{"compound": "ordered Cd0.5Zn0.5S", "space_group": "P3m1", "method": "GW (G₀W₀@PBEsol)", "remark": "doubtful: differences from other cells or methods may come from unequal k-meshes, smearings or other settings", "calculated band gap [eV]": 2.38}
{"compound": "NaLi3C2O6", "space_group": "C2/m", "system": "4 GPa", "method": "HSE06@PBE", "calculated band gap [eV]": 6.42}